C6H4Br2 (space group P2_1/c) was studied in r²SCAN+rVV10, where its 11 component of the elastic stiffness tensor in Voigt notation equals 15.5 GPa, its 12 component of the elastic stiffness tensor in Voigt notation equals 6.7 GPa, its 13 component of the elastic stiffness tensor in Voigt notation equals 6.2 GPa, its 22 component of the elastic stiffness tensor in Voigt notation equals 17.3 GPa, its 23 component of the elastic stiffness tensor in Voigt notation equals 9.7 GPa and its 33 component of the elastic stiffness tensor in Voigt notation equals 24.9 GPa.
TiAu3Al2 (space group P6_3/mmc) was studied in r2SCAN, where its 11 component of the elastic stiffness tensor in Voigt notation equals 216 GPa, its 12 component of the elastic stiffness tensor in Voigt notation equals 140 GPa, its 13 component of the elastic stiffness tensor in Voigt notation equals 99.7 GPa, its 33 component of the elastic stiffness tensor in Voigt notation equals 127 GPa and its 44 component of the elastic stiffness tensor in Voigt notation equals 34.1 GPa.
Within r2SCAN, Pd3Pt3Ag2 (space group C2/m) is found to have a 44 component of the elastic stiffness tensor in Voigt notation of 69.7 GPa, a 55 component of the elastic stiffness tensor in Voigt notation of 75.4 GPa, a 66 component of the elastic stiffness tensor in Voigt notation of 23.1 GPa, a 15 component of the elastic stiffness tensor in Voigt notation of 0.9 GPa, a 25 component of the elastic stiffness tensor in Voigt notation of -3.2 GPa and a 35 component of the elastic stiffness tensor in Voigt notation of -6.7 GPa.
Zr2Se3 (space group C2/c) was studied in r2SCAN, where its 44 component of the elastic stiffness tensor in Voigt notation equals 68.6 GPa, its 55 component of the elastic stiffness tensor in Voigt notation equals 62.7 GPa, its 66 component of the elastic stiffness tensor in Voigt notation equals 50.1 GPa, its 15 component of the elastic stiffness tensor in Voigt notation equals -21.4 GPa, its 25 component of the elastic stiffness tensor in Voigt notation equals 26.5 GPa and its 35 component of the elastic stiffness tensor in Voigt notation equals -0.1 GPa.
Within r2SCAN, Sc6Ge2Te3Se (space group C2/m) is found to have a 46 component of the elastic stiffness tensor in Voigt notation of -6.7 GPa.
C14H11ClN2O (space group P-1) was studied in r²SCAN+rVV10, where its 11 component of the elastic stiffness tensor in Voigt notation equals 34.3 GPa, its 12 component of the elastic stiffness tensor in Voigt notation equals 12.8 GPa, its 13 component of the elastic stiffness tensor in Voigt notation equals 8.8 GPa, its 22 component of the elastic stiffness tensor in Voigt notation equals 22.5 GPa, its 23 component of the elastic stiffness tensor in Voigt notation equals 4.1 GPa and its 33 component of the elastic stiffness tensor in Voigt notation equals 23.1 GPa.
EuNi9In2 (space group P4/mbm) was studied in r2SCAN, where its 11 component of the elastic stiffness tensor in Voigt notation equals 246 GPa, its 12 component of the elastic stiffness tensor in Voigt notation equals 94.5 GPa, its 13 component of the elastic stiffness tensor in Voigt notation equals 97.3 GPa, its 33 component of the elastic stiffness tensor in Voigt notation equals 224 GPa, its 44 component of the elastic stiffness tensor in Voigt notation equals 61.2 GPa and its 66 component of the elastic stiffness tensor in Voigt notation equals 85.4 GPa.
MgB2O4 (space group C2/c) was studied in r2SCAN, where its 44 component of the elastic stiffness tensor in Voigt notation equals 163 GPa, its 55 component of the elastic stiffness tensor in Voigt notation equals 103 GPa, its 66 component of the elastic stiffness tensor in Voigt notation equals 63.8 GPa, its 15 component of the elastic stiffness tensor in Voigt notation equals -12.0 GPa, its 25 component of the elastic stiffness tensor in Voigt notation equals -32.8 GPa and its 35 component of the elastic stiffness tensor in Voigt notation equals -59.2 GPa.
perovskite MnVO3 was studied in r²SCAN+U, where its 11 component of the elastic stiffness tensor in Voigt notation equals 370 GPa, its 12 component of the elastic stiffness tensor in Voigt notation equals 125 GPa, its 13 component of the elastic stiffness tensor in Voigt notation equals 162 GPa, its 22 component of the elastic stiffness tensor in Voigt notation equals 337 GPa, its 23 component of the elastic stiffness tensor in Voigt notation equals 99.3 GPa and its 33 component of the elastic stiffness tensor in Voigt notation equals 312 GPa.
Pd5Si3 (space group C2/c) was studied in r2SCAN, where its 11 component of the elastic stiffness tensor in Voigt notation equals 254 GPa, its 12 component of the elastic stiffness tensor in Voigt notation equals 132 GPa, its 13 component of the elastic stiffness tensor in Voigt notation equals 133 GPa, its 22 component of the elastic stiffness tensor in Voigt notation equals 217 GPa, its 23 component of the elastic stiffness tensor in Voigt notation equals 158 GPa and its 33 component of the elastic stiffness tensor in Voigt notation equals 237 GPa.
NiCo3Se8 (space group C2/m) was studied in r²SCAN+rVV10, where its 46 component of the elastic stiffness tensor in Voigt notation equals 8.5 GPa.
Within r2SCAN, hexagonal SmPO4 is found to have a 11 component of the elastic stiffness tensor in Voigt notation of 184 GPa, a 12 component of the elastic stiffness tensor in Voigt notation of 65.3 GPa, a 13 component of the elastic stiffness tensor in Voigt notation of 62.8 GPa, a 33 component of the elastic stiffness tensor in Voigt notation of 259 GPa and a 44 component of the elastic stiffness tensor in Voigt notation of 47.3 GPa.